Computed values

Within r2SCAN+rVV10, the (100) surface plane of FeLiP in P4/nmm, #129 (3.7 Å film) (remark: doubtful: it includes the strain energy of another functional's geometry) is found to have a γ_surf of 1.8 J/m^2. The (010) surface plane of fergusonite NbLaO4 in C2/c, #15 (17.1 Å film) was studied in PBE (remark: doubtful: it includes the strain energy of another functional's geometry), where its γ_surf equals 0.9 J/m^2. The (010) surface of Au2O3 in Fdd2 (6.4 Å film) was studied in PBE+D4 (remark: doubtful: it includes the strain energy of another functional's geometry), where its γ_surf equals 1.4 J/m^2. Within PBEsol, the (11-20) surface of In5P2AsSb2 in R3m (4.4 Å film) is found to have a γ_surf of 0.4 J/m^2. The (100) surface plane of ordered Sc0.4In0.4Al0.2N in C2/m, #12 (13.7 Å film) was studied in PBEsol, where its γ_surf equals 2.6 J/m^2. The (11-20) surface plane of TiBeB in P-6m2, #187 (8.2 Å film) was studied in PBEsol (remark: doubtful: it includes the strain energy of another functional's geometry), where its γ_surf equals 3.5 J/m^2. Within LDA, the (100) surface plane of ordered In0.5Ga0.5Sb in Pmn2_1, #31 (4.4 Å film) is found to have a γ_surf of 0.5 J/m^2. The (001) surface plane of rock-salt ScSb (8.8 Å film) was studied in WC (remark: doubtful: it includes the strain energy of another functional's geometry), where its γ_surf equals 0.7 J/m^2. Within rev-vdW-DF2, the (11-20) surface plane of ZrHfCN in R3m, #160 (4.9 Å film) (remark: doubtful: it includes the strain energy of another functional's geometry) is found to have a γ_surf of 3.7 J/m^2. The (10-10) surface plane of w-BN in P6_3mc, #186 (6.6 Å film) was studied in non-SCC DFTB+LJ (tight binding), where its γ_surf equals -2.0 J/m^2. Within rev-vdW-DF2, the (11-20) surface plane of Pb3S2Se in P-3m1, #164 (4.2 Å film) (remark: doubtful: it includes the strain energy of another functional's geometry) is found to have a γ_surf of 0.3 J/m^2. Within PBEsol, the (100) surface plane of Sn2Pb2Au in Aea2, #41 (13.9 Å film) is found to have a γ_surf of 0.7 J/m^2.